Calculated properties

DFT-r2SCAN run on Pb3(BO3)2 [R-3c] (remark: without LO-TO splitting) finished: highest Γ-point phonon frequency = 1191 cm-1
DFT-r2SCAN run on Li2SiAs2 [Fdd2] finished: formation energy = -0.50 eV per atom